Ca2AgZn3Sn4 (No. 115); DFT (PBEsol) (remark: doubtful: it relaxed to a cell whose proportions differ from the given one's by over 8%); density of states N(E) averaged over approximately EF ± 0.4 eV: 0.245 states/eV per atom
Nb2Mn2Ru2AlGa (No. 115); DFT (PBEsol); density of states N(E) averaged over approximately EF ± 0.4 eV: 0.844 states/eV per atom; spin polarization ratio near the Fermi energy: -61.18 %; largest local spin magnetic moment μ_spin: 0.922 μ_B; ΔH_mix relative to NbMnRuGa (F-43m) and NbMnRuAl (F-43m): -0.470 meV per atom
Ra2AsI (R-3m), (11-20) surface, 9.8 Å film; HISS; valence band maximum below the vacuum level: 3.39 eV
SrCuTaS4 (No. 11); TASK; computed largest gap near EF: 2.602 eV; computed electronic gap between occupied and empty levels: 2.602 eV